Computed values

crystal & space group & functional & result \\
\hline
Mo$_6$Zn$_7$O$_{24}$ & P$\bar{1}$, No. 2 & HSE06 hybrid DFT & largest magnitude of the magnetisation integrated over one Mo-centred atomic sphere 0.42 μ_B \\
NbCoAcO$_6$ & C2, No. 5 & HSE06 hybrid DFT & largest magnitude of the magnetisation integrated over one Co-centred atomic sphere 1.00 μ_B \\
Sn$_2$CuCoZr$_2$ & P3m1, No. 156 & HSE06 hybrid DFT & largest magnitude of the magnetisation integrated over one Co-centred atomic sphere 1.68 μ_B \\
MnYCl$_6$ & C2, No. 5 & HSE06 hybrid DFT & largest magnitude of the magnetisation integrated over one Mn-centred atomic sphere 3.74 μ_B \\
FeCaBaF$_7$ & P2/c, No. 13 & HSE06 hybrid DFT & largest magnitude of the magnetisation integrated over one Fe-centred atomic sphere 4.05 μ_B; largest magnitude of the magnetisation integrated over one F-centred atomic sphere 0.12 μ_B \\
AgTeO$_4$ & Pca2$_1$, No. 29 & HSE06 hybrid DFT & largest magnitude of the magnetisation integrated over one Ag-centred atomic sphere 0.50 μ_B \\
NiFeP$_2$O$_8$ & R3, No. 146 & HSE06 hybrid DFT & largest magnitude of the magnetisation integrated over one Fe-centred atomic sphere 4.14 μ_B; largest magnitude of the magnetisation integrated over one Ni-centred atomic sphere 1.80 μ_B; largest magnitude of the magnetisation integrated over one O-centred atomic sphere 0.41 μ_B \\
Fe$_2$Fr$_3$Br$_8$ & Cm, No. 8 & HSE06 hybrid DFT & largest magnitude of the magnetisation integrated over one Fe-centred atomic sphere 3.93 μ_B; largest magnitude of the magnetisation integrated over one Br-centred atomic sphere 0.14 μ_B \\
VAcO$_3$ & Imma, No. 74 & HSE06 hybrid DFT & largest magnitude of the magnetisation integrated over one V-centred atomic sphere 1.51 μ_B \\
Cr$_2$Cu$_3$O$_8$ & P$\bar{1}$, No. 2 & HSE06 hybrid DFT & largest magnitude of the magnetisation integrated over one Cu-centred atomic sphere 0.75 μ_B; largest magnitude of the magnetisation integrated over one Cr-centred atomic sphere 0.73 μ_B; largest magnitude of the magnetisation integrated over one O-centred atomic sphere 0.11 μ_B \\
Pt$_2$Ni$_4$O$_9$ & P$\bar{3}$c1, No. 165 & HSE06 hybrid DFT & largest magnitude of the magnetisation integrated over one Ni-centred atomic sphere 1.64 μ_B \\
Ac2MnScO6 & P4/mmm & HSE06 hybrid DFT & largest magnitude of the magnetisation integrated over one Mn-centred atomic sphere 3.37 μ_B \\
PaNF & R$\bar{3}$m, No. 166 & HSE06 hybrid DFT & largest magnitude of the magnetisation integrated over one Pa-centred atomic sphere 0.66 μ_B \\
TaK$_2$I$_2$Br$_4$ & P$\bar{1}$, No. 2 & HSE06 hybrid DFT & largest magnitude of the magnetisation integrated over one Ta-centred atomic sphere 0.60 μ_B \\
TlCeS$_2$O$_8$ & R$\bar{3}$m, No. 166 & HSE06 hybrid DFT & largest magnitude of the magnetisation integrated over one Ce-centred atomic sphere 0.96 μ_B \\
CeHg$_{2}$Co$_{3}$F$_{12}$ & C2/m & HSE06 hybrid DFT & largest magnitude of the magnetisation integrated over one Co-centred atomic sphere 2.67 μ_B \\